DFT results

(2×1) Si0.5Ge0.5(100) with one chlorine atom chemisorbed on each atom of the surface dimers, etch step (*Ge)(*Si)(*SiCl)GeCl + HCl(g) → (*Ge)(*SiCl)GeCl2 + *SiH (HCl breaking the Ge-Si back bond), at the Ge that starts bonded to Cl at 2.16, Si at 2.41, Si at 2.47 and Ge at 2.44 Å, whose 2.41 Å bond breaks, 1.22 nm² cell by r2SCAN+rVV10 (remark: one random arrangement of the alloy; other bonds change too) -> zero-point correction to the activation barrier (from the adsorbed state) -0.02 eV, zero-point correction to the transition-state energy (relative to the separated reactants) 0.00 eV
α-cristobalite SiO2(101) with 4.9 single silanols per nm², reaction O-GaEt2* + H2O → O-GaEt(OH)* + C2H6 (co-reactant's ligand exchange; following O-H* + GaEt3 → O-GaEt2* + C2H6; the grafted Ga is bonded to one O and one OH of the surface), 1.63 nm² cell by r2SCAN+rVV10 -> zero-point correction to the activation barrier (from the adsorbed state) -0.13 eV, zero-point correction to the transition-state energy (relative to the separated reactants) -0.03 eV, zero-point correction to the adsorption energy before reaction 0.10 eV, zero-point correction to the reaction energy (from the separated reactants to the separated products) 0.05 eV
(2×1)-reconstructed Si(100) carrying one F on every dimer atom, etch step (*Si)2(*SiF)SiF + HF(g) → (*Si)(*SiF)SiF2 + *SiH (HF breaking the Si-Si back bond), 1.18 nm^2 surface supercell by r2SCAN+rVV10 -> zero-point correction to the activation barrier (from the adsorbed state) -0.09 eV, zero-point correction to the transition-state energy (relative to the separated reactants) -0.04 eV, zero-point correction to the adsorption energy before reaction 0.06 eV, zero-point correction to the reaction energy (from the separated reactants to the product) 0.02 eV